Simulation summary

* (0 1 0)-oriented PdNi3 surface (#12), 3.9-Å-thick slab: HSE06 (remark: doubtful: the cells may be in different spin or electronic states, so their differences needn't come from the stated change) magnetic moment 0.83 μ_B/atom
* Y12SiGeTe6Se4 (#12): HSE06 volume 26.6 Å³ per atom
* CaLa3Te4 (#65): LDA density of states N(E) averaged over approximately EF ± 0.4 eV 0.491 states/eV per atom
* CdPtSi (#62): OFR2 (remark: doubtful: it includes the strain energy of another functional's geometry) enthalpy of formation -0.38 eV atom⁻¹
* AuSnSb (#61): PET-OMAD-S (machine-learned potential) lowest Γ-point phonon frequency excluding acoustic modes (imaginary reported as negative) 25.52 cm^-1
* BeZnTe2, (010) slab, ~8 Å thick ({11-20} of the parent hexagonal lattice), outermost Te replaced by Se: PBEsol EA 3.26 eV
* (1 0 0)-oriented FePd2Ni5 surface (#139), 9.1-Å-thick slab: r²SCAN work function Φ 4.77 eV
* SrCo4O8 (#166), neutral Co vacancy (site 2 of 2), 26 atoms/cell: r²SCAN mean outward displacement of first-shell atoms from the defect site 0.133 Å, maximum host-atom displacement 0.181 Å
* (10-10)-oriented Rb2Sb2Al2O7 surface (#164), 14.8-Å-thick slab: PBEsol+D3(BJ) (remark: doubtful: it includes the strain energy of another functional's geometry) E_surf 1.47 J/m2
* Sr2MgIr4Ge3 (#115), neutral He interstitial, 30-atom supercell, referenced to the pure elements: PBEsol energy of formation 2.07 eV
* (11-20)-oriented CaLaAsSe surface (#160), 8.6-Å-thick slab: BEEF-vdW EA 3.13 eV
* (0 1 0)-oriented IrIn2BiO8 surface (#65), 6.9-Å-thick slab: PBEsol (remark: not the ground state) calculated band gap Eg 0.00 eV